Computed values

Task: estimate the r2SCAN result for SrAlGe (space group P-6m2).
Answer: Fermi-level density of states 0.39 per eV per atom